BeHgS₂ [R3m] was studied in PBEsol, where its average electron effective mass equals 0.14 m0.